{"formula": "TaCrB4", "sg": "P6/mmm", "case": "(11-20) surface, 9.2 Å film", "xc": "TM", "remark": "doubtful", "electron work function [eV]": 5.0}